First-principles data

bare amorphous HfO2, reaction Ru(tmm)(CO)3 → Ru(tmm)(CO)2* + CO (Ru(tmm)(CO)3 = tricarbonyl(trimethylenemethane)ruthenium), 1.19 nm² cell, gas at 10 Pa
functional: transition-state theory on HSE06-D3(BJ)//r2SCAN+rVV10
remark: r2SCAN+rVV10 missed its lab check on sticking probabilities; one patch of a glass that a learned potential made
log10(k_−1/s⁻¹) for the reverse step at 250 °C: 4.2
log10 of the reactive sticking probability at 250 °C: -7.8